DFT results

According to HSE06 on r2SCAN geometries, an O atom (bonded to 1 Ga and 3 Zn; 3.29 Å from the defect) at interstitial H (charge -1; as a hydroxyl; nearest metals Ga at 2.2 Å, Ga at 2.3 Å, Ga at 2.6 Å, Zn at 2.7 Å and Ga at 2.8 Å) in a-InGaZnO4 cooled at a rate of 270 × 10¹² K/s (remark: such values missed their lab check; a learned potential made the glass; metals trap two of the electrons, and in HSE06 such forms are almost never as stable as charge +1; includes a lasting rearrangement of the glass) has a ¹⁷O NMR quadrupolar coupling parameter C_Q of 2.72 MHz.